Calculated properties

1. clean Ir(111) surface after uptake of 1.3 Cl atoms/nm², surface unit cell of 0.76 nm²: r2SCAN+rVV10 number of back bonds broken in the simulation cell 0.0
2. clean Ag(100) surface after uptake of 9.0 Cl atoms/nm², surface unit cell of 1.33 nm²: r2SCAN+rVV10 (remark: a rebuilt layer, which a real surface needn't reach) number of back bonds broken in the simulation cell 20
3. Cl-exchanged β-Si$_3$N$_4$(0001) (initially 6.0 NH$_2$ and 6.0 NH per nm², 4.0 NH$_2$ per nm² replaced by Cl), surface unit cell of 1.50 nm²: r2SCAN+rVV10 number of back bonds broken in the simulation cell 0.0
4. (010) surface of α-MoO$_3$ with 1.5 HF per nm² adsorbed on the clean surface, surface unit cell of 1.29 nm²: r2SCAN+rVV10 (remark: the slab may be too thin) number of back bonds broken in the simulation cell 0.0
5. clean TiN(100) surface after uptake of 11.2 F atoms/nm², surface unit cell of 0.71 nm²: r2SCAN+rVV10 (remark: the slab may be too thin) number of back bonds broken in the simulation cell 0.0
6. AlN(10-10), with one OH on each top Al and one H on each top N, after replacing 1.1 OH per nm² by F, 0.93 nm² cell: r2SCAN+rVV10 (remark: the starting surface has a lower form) number of back bonds broken in the simulation cell 0.0
7. clean Al(100) surface after uptake of 9.4 Cl atoms/nm², surface unit cell of 1.27 nm²: r2SCAN+rVV10 (remark: a rebuilt layer, which a real surface needn't reach) number of back bonds broken in the simulation cell 27
8. initially bare Cu(110), after adsorbing 1.4 N per nm², 0.72 nm² cell: r2SCAN+rVV10 number of back bonds broken in the simulation cell 0.0